DFT results

formula	space group	system	method	remark	substitutional energy [eV]
Ni$_{3}$PtSr$_{2}$Ge$_{4}$	C222	substitutional Cu impurity at the Ni site (4-fold site), substitution level 1/9	MACE-MPA-0 (machine-learned potential)	-	0.15
Cr5B2P	Fmmm	Mo substituting for Cr (9-fold site), 1 in 20	rSCAN	doubtful: it includes the strain energy of another functional's geometry	-0.02
IrLa$_{2}$Ge$_{3}$	P6/mmm	substitutional Ba impurity at the La site (next to 12 Ge), substitution level 1/8	r²SCAN+SOC	-	1.08
NbPd3Zn2	P4/mmm	Mo substituting for Nb, 1 in 4	hybrid DFT (HSE06)	-	0.91
Mg2InBi	Pmmn	Hg substituting for In, 1 in 8	N12	doubtful: it includes the strain energy of another functional's geometry	-0.29
Ti$_{5}$TaO$_{12}$	C2/m	substitutional N impurity at the O site (site 2 of 5), substitution level 1/24	BEEF-vdW	doubtful: it includes the strain energy of another functional's geometry	3.10
ZrPbSc$_{2}$O$_{6}$	Pmn2$_{1}$	substitutional F impurity at the O site (site 1 of 4), substitution level 1/24	DFT (PBEsol)	-	1.11
IrTi$_{3}$Zr$_{2}$	R-3m	substitutional W impurity at the Ti site, substitution level 1/12	DFT (PBEsol)	-	0.28
Mo$_{4}$VGeSi$_{2}$	C2/c	substitutional Al impurity at the Ge site, substitution level 1/4	DFT (PBEsol)	-	-0.17
Cr3Ge	Pm-3n	W substituting for Cr, 1 in 24	MACE-MPA-0 (machine-learned potential)	-	0.67
TaTi4C5	I4/m	Si substituting for C (next to 2 Ta and 4 Ti), 1 in 15	hybrid DFT (HSE06)	-	3.98
ε-Al$_{8}$Fe$_{5}$	-	substitutional Ni impurity at the Fe site (12-fold site), substitution level 1/10	hybrid DFT (HSE06)	doubtful: it includes the strain energy of another functional's geometry	-0.66